DD-PBE0 on HSE06 geometries gives the complex formed by an Al dopant on a Si site and a F dopant on an O site in low quartz (SiO₂) (charge +1, spin 1/2, about C1 symmetry, nucleus: Si with 4 O at 1.59 to 1.65 Å, 1.65 Å from the atom with the most spin) (remark: HSE06, which gave the structure, may spread the hole too far) a net unpaired spin inside the atomic Voronoi polyhedron of -0.011 electrons.
HSE06 hybrid DFT gives a vacancy of C next to interstitial H in 4H-SiC (P63mc) (4H polytype, charge 0, spin 1/2, on the quasi-cubic site of C, about Cs symmetry, nucleus: Si with 4 C at 1.87 to 1.90 Å, 3.02 Å from the atom with the most spin, mean of 2 alike) a net unpaired spin inside the atomic Voronoi polyhedron of 0.012 electrons, an atomic s spin population ρs (PAW sphere) of 0.002 electrons, a local p-channel spin population (PAW-sphere projection) of 0.004 electrons and a Nd↑ − Nd↓ in the atom's PAW sphere of 0.003 electrons.